DFT results

According to RPA@PBEsol//r²SCAN+rVV10, the reaction O(surface) + H2S(g) → S(surface) + H2O(g) on initially bare α-Al2O3(0001), after replacing 7.3 O per nm² by S (1.37 nm^2 surface supercell) (remark: not checked against measurements; a rebuilt layer, which a real surface needn't reach) has a mean ΔE_rxn from zero up to this coverage of 0.74 eV. According to r²SCAN+rVV10, the reaction 1/2 O2(g) → O(surface) on pristine p(2×2)-reconstructed Si0.5Ge0.5(100) slab with tilted dimers after O adsorption at 19.6 per nm² (1.23 nm^2 surface supercell) (remark: this method missed its lab check on metals; a rebuilt layer, which a real surface needn't reach; one random arrangement of the alloy) has a mean ΔE_rxn from zero up to this coverage of -4.10 eV and a mean energy change of the reaction on going from 13.1 nm⁻² to this coverage of -3.90 eV. At the HSE06//r²SCAN+rVV10 level, the reaction OH(surface) + 1/2 Br2(g) → Br(surface) + 1/2 O2(g) + 1/2 H2(g) on hydroxylated bixbyite Y2O3(111) surface bearing 3.1 bridging OH/nm², after 0.5 OH/nm² were substituted by Br (1.94 nm^2 surface supercell) (remark: not checked against measurements) shows a mean ΔE_rxn from zero up to this coverage of 0.84 eV. According to r²SCAN+rVV10, the reaction HF(g) → HF(surface, split or whole) on rearranged form of bare β-Si3N4(0001), after adsorbing 6.0 HF per nm² (1.50 nm² cell) (remark: not checked against measurements; a rebuilt layer, which a real surface needn't reach; its edge-sharing tetrahedra may be unusually reactive) has a mean ΔE_rxn from zero up to this coverage of -4.21 eV and a mean energy change of the reaction on going from 4.7 nm⁻² to this coverage of -4.42 eV. According to HSE06//r²SCAN+rVV10, the reaction HCl(g) → HCl(surface, split or whole) on Si(111), each top Si atom capped by one H, after adsorption of 3.5 HCl nm⁻² (1.15 nm^2 surface supercell) (remark: r2SCAN+rVV10 missed its lab check on metals; a rebuilt layer, which a real surface needn't reach) has a mean energy change of the reaction on going from 2.6 nm⁻² to this coverage of -0.64 eV. According to RPBE//r²SCAN+rVV10, the reaction NH3(g) → N(surface) + 3/2 H2(g) on ruthenium (10-10) surface, bare before adsorption, with 13.1 × 10¹⁴ N atoms/cm² adsorbed (0.92 nm^2 surface supercell) (remark: r2SCAN+rVV10 missed its lab check; a rebuilt layer, which a real surface needn't reach; r2SCAN+rVV10's magnetism here may be an artefact) has a mean ΔE_rxn from zero up to this coverage of 0.94 eV. At the rev-vdW-DF2//r²SCAN+rVV10 level, the reaction O(g) → O(surface) on Ge(111) surface with each top-layer Ge bonded to one H, after 2.4 O/nm² are adsorbed (1.25 nm^2 surface supercell) (remark: r2SCAN+rVV10 missed its lab check on metals) shows a mean ΔE_rxn from zero up to this coverage of -5.62 eV. At the RPBE//r²SCAN+rVV10 level, the reaction HF(g) → HF(surface, split or whole) on reorganized amorphous SiO2 surface with OH termination after HF adsorption to a coverage of 5.5 nm⁻² (1.45 nm^2 surface supercell) (remark: not checked against measurements; a rebuilt layer, which a real surface needn't reach; one patch of a glass that a learned potential made) shows a mean energy change of the reaction on going from 4.1 nm⁻² to this coverage of -0.19 eV.